DFT results

Compound  Symmetry  Functional  Remark  Hole conductivity effective mass (directional harmonic mean) [m_0]
GaS2  No. 2  rVV10  doubtful: it relaxed to a cell whose proportions differ from the given one's by over 8%  1.547